First-principles data

We ran PBE+D4 on Li$_3$PSe$_4$ (space group I$\bar{4}$2m) and found that its volume per atom is 22.4 Å³ per atom. We ran GGA-PBE on the (010) surface of La4S5O (space group Cm) (8.6 Å film) and found that its electron affinity (EA) is 2.07 eV.